Computed values

Q: What does DFT-r2SCAN give for CaCu₄Al₂ in #139?
A: The closest Cu–Cu contact distance is 2.43 Å, the closest Al–Al contact distance is 2.58 Å and the Ca–Cu nearest-neighbor distance is 2.78 Å.

Task: estimate the r2SCAN+rVV10 result for Na₄PuSb₃Te₈ in #166.
Answer: distance to the convex hull 7 meV per atom, E_coh 3.02 eV atom⁻¹, mass density 5.67 g/cc and SOC-corrected formation energy -0.718 eV atom⁻¹

Q: What does r2SCAN shifted to the HSE06 gap give for Tl₃MgCd₂F₉ in #164?
A: The direct absorption onset at α = 1 μm⁻¹ is 5.28 eV, the calculated blueshift of the absorption onset from the bandgap is 0.05 eV, the direct absorption onset at α = 10 μm⁻¹ is 5.41 eV, the direct absorption coefficient at 589 nm is 0.00 per μm and the maximum theoretical PV efficiency for a 0.5-micrometer-thick absorber (direct absorption only) is 0.0 %.

Q: What does r2SCAN+rVV10 give for KCeCuCl₆ in #15?
A: The calculated insulating-spin bandgap is 2.62 eV.